DFT results

Calculations on ordered Ag2Si0.5Ge0.5S3 (space group Cm, No. 8) with DFT (r2SCAN) yield a lowest Γ-point phonon frequency excluding acoustic modes (imaginary reported as negative) of 13.34 cm⁻¹.
Calculations on ordered Hf0.5Zr0.5BiS (space group Imm2, No. 44) with DFT-PBEsol yield a lowest Γ-point phonon frequency excluding acoustic modes (imaginary reported as negative) of -97.77 cm⁻¹.
With DFT-PBEsol, we obtain for Rh3Ir (space group Pm-3m, No. 221) (-3% uniaxial strain parallel to [001]) a lowest Γ-point phonon frequency excluding acoustic modes (imaginary reported as negative) of 152.3 cm⁻¹.
Calculations on V4WCr (space group P4/mmm, No. 123) with hybrid DFT (HSE06) yield a lowest Γ-point phonon frequency excluding acoustic modes (imaginary reported as negative) of -134.0 cm⁻¹.
With HISS, we obtain for InSnSb2 (space group Cmmm, No. 65) a lowest Γ-point phonon frequency excluding acoustic modes (imaginary reported as negative) of -148.3 cm⁻¹.
Calculations on ordered Cd0.4Hg0.4Zn0.2Te (space group Imm2, No. 44) with DFT-PBEsol yield a lowest Γ-point phonon frequency excluding acoustic modes (imaginary reported as negative) of 20.23 cm⁻¹, a directionally averaged lattice thermal conductivity κL at 300 K of 1.605 W/(m·K) and a mean κ_lat of the monoisotopic crystal at T = 300 K of 1.616 W/(m·K).
With BEEF-vdW, we obtain for silicon carbide (space group Cmmm, No. 65) (pressurized to 3 GPa) a lowest Γ-point phonon frequency excluding acoustic modes (imaginary reported as negative) of 252.5 cm⁻¹.
With DFT (r2SCAN), we obtain for BaAu2In2 (space group I4/mmm, No. 139) a lowest Γ-point phonon frequency excluding acoustic modes (imaginary reported as negative) of 47.94 cm⁻¹.
With DFT (r2SCAN), we obtain for RbMg4Sb3 (space group P4/mmm, No. 123) a lowest Γ-point phonon frequency excluding acoustic modes (imaginary reported as negative) of 39.77 cm⁻¹, a directionally averaged lattice thermal conductivity κL at 300 K of 1.658 W/(m·K), a 300 K lattice thermal conductivity (LTC) transverse to the c axis of 2.236 W/(m·K), a c-axis component of the lattice thermal conductivity tensor at 300 K of 0.502 W/(m·K) and a mean κ_lat of the monoisotopic crystal at T = 300 K of 1.724 W/(m·K).
Calculations on ZnAl3 (space group P-6m2, No. 187) with DFT-PBEsol yield a lowest Γ-point phonon frequency excluding acoustic modes (imaginary reported as negative) of 49.76 cm⁻¹, a basal-plane ρe-ph at 300 K of 5.098 μΩ cm, a phonon-limited electrical resistivity ρc at 300 K of 4.971 μΩ cm, an electron-phonon interaction constant lambda of 0.565 and an electron mean free path (EMFP) at 300 K of 12.40 nm.
Calculations on PtS (space group P42/mmc) (-1.5% uniaxial strain along [100], other dimensions held) with hybrid DFT (HSE06) yield a lowest Γ-point phonon frequency excluding acoustic modes (imaginary reported as negative) of 113.2 cm⁻¹.
Calculations on AgNCO (space group P2_1/m, No. 11) with DFT (LDA) yield a lowest Γ-point phonon frequency excluding acoustic modes (imaginary reported as negative) of 31.33 cm⁻¹.
With r²SCAN+D3(BJ), we obtain for tetragonal CHN a lowest Γ-point phonon frequency excluding acoustic modes (imaginary reported as negative) of 217.1 cm⁻¹.
Calculations on Fe2CuAl3 (space group P4/mmm, No. 123) (-1.5% uniaxial strain parallel to [110]) with DFT-PBEsol yield a lowest Γ-point phonon frequency excluding acoustic modes (imaginary reported as negative) of 146.7 cm⁻¹.
Calculations on KHg2InSe4 (space group I222, No. 23) with DFT-PBEsol yield a lowest Γ-point phonon frequency excluding acoustic modes (imaginary reported as negative) of 34.34 cm⁻¹, a one-third of the trace of the high-frequency dielectric tensor of 7.013 and a directionally averaged long-wavelength refractive index of 2.648.
Calculations on Pd2PtIn3 (space group P-3m1) with DFT-PBEsol yield a lowest Γ-point phonon frequency excluding acoustic modes (imaginary reported as negative) of 45.89 cm⁻¹.
With PET-OMat-S (machine-learned potential), we obtain for Ti6PdPt (space group Pm-3, No. 200) (biaxially strained by +2.25% in the (110) plane, cell otherwise fixed) a lowest Γ-point phonon frequency excluding acoustic modes (imaginary reported as negative) of 111.9 cm⁻¹.
With SevenNet-0 (machine-learned potential), we obtain for SrAg2P2 (space group I4/mmm) a lowest Γ-point phonon frequency excluding acoustic modes (imaginary reported as negative) of 55.27 cm⁻¹.
Calculations on ordered InP0.6As0.2Sb0.2 (space group Cm, No. 8) (biaxially strained by +2.25% in the (001) plane, cell otherwise fixed) with DFT-PBEsol yield a lowest Γ-point phonon frequency excluding acoustic modes (imaginary reported as negative) of 43.45 cm⁻¹.
With vdW-DF, we obtain for ScIr2Ga2 (space group I4/mmm, No. 139) a lowest Γ-point phonon frequency excluding acoustic modes (imaginary reported as negative) of 55.29 cm⁻¹.
With DFT-PBEsol, we obtain for CaAg4P2 (space group Cmmm, No. 65) ((001) plane strained biaxially by +0.8%) a lowest Γ-point phonon frequency excluding acoustic modes (imaginary reported as negative) of 72.51 cm⁻¹.
Calculations on MgAgCl3 (space group R-3) (+4.5% biaxial strain in the (0001) plane) with r²SCAN+D3(BJ)-ATM yield a lowest Γ-point phonon frequency excluding acoustic modes (imaginary reported as negative) of 17.38 cm⁻¹, a one-third of the trace of the high-frequency dielectric tensor of 3.275, a directionally averaged long-wavelength refractive index of 1.810 and a linear birefringence (e-ray index minus o-ray index) of -0.075.
With DFT (r2SCAN), we obtain for PdAgZn (space group I4mm, No. 107) a lowest Γ-point phonon frequency excluding acoustic modes (imaginary reported as negative) of 108.0 cm⁻¹.
With PET-MAD-S 1.6 (machine-learned potential), we obtain for In3Ga3As4P2 (space group P3m1, No. 156) a lowest Γ-point phonon frequency excluding acoustic modes (imaginary reported as negative) of 33.11 cm⁻¹, a directionally averaged lattice thermal conductivity κL at 300 K of 15.83 W/(m·K), a 300 K lattice thermal conductivity (LTC) transverse to the c axis of 17.78 W/(m·K), a c-axis component of the lattice thermal conductivity tensor at 300 K of 11.94 W/(m·K) and a mean κ_lat of the monoisotopic crystal at T = 300 K of 15.96 W/(m·K).
Calculations on Ta2Cu (space group I4/mcm, No. 140) with EAM (force field) yield a lowest Γ-point phonon frequency excluding acoustic modes (imaginary reported as negative) of 58.18 cm⁻¹.
Calculations on In4As2NP (space group Cm, No. 8) (+3% uniaxial strain parallel to [001]) with MACE-MPA-0 (machine-learned potential) yield a lowest Γ-point phonon frequency excluding acoustic modes (imaginary reported as negative) of 47.70 cm⁻¹.
With r²SCAN+rVV10, we obtain for GaSiTe3 (space group C2/m, No. 12) a lowest Γ-point phonon frequency excluding acoustic modes (imaginary reported as negative) of 51.44 cm⁻¹.
Calculations on GaBAs2 (space group R3m, No. 160) (pressurized to 7.5 GPa) with MACE-MPA-0 (machine-learned potential) yield a lowest Γ-point phonon frequency excluding acoustic modes (imaginary reported as negative) of 82.57 cm⁻¹.
Calculations on 3R-molybdenum diselenide (+1.5% [11-20] uniaxial strain, lateral dimensions fixed) with GFN1-xTB (tight binding) yield a lowest Γ-point phonon frequency excluding acoustic modes (imaginary reported as negative) of 128.4 cm⁻¹.
With DFT-PBEsol, we obtain for Pt4Mg3In5 (space group P-43m, No. 215) a lowest Γ-point phonon frequency excluding acoustic modes (imaginary reported as negative) of 76.25 cm⁻¹.
With MACE-MPA-0+D3(BJ) (machine-learned potential), we obtain for ordered InSe0.75S0.25 (space group R3m, No. 160) (+1% [11-20] uniaxial strain, lateral dimensions fixed) a lowest Γ-point phonon frequency excluding acoustic modes (imaginary reported as negative) of 17.09 cm⁻¹.
With EAM (force field), we obtain for ordered Ti2Mo0.5W0.5Al3 (space group C2/m, No. 12) (-0.8% uniaxial strain parallel to [010]) a lowest Γ-point phonon frequency excluding acoustic modes (imaginary reported as negative) of 28.47 cm⁻¹.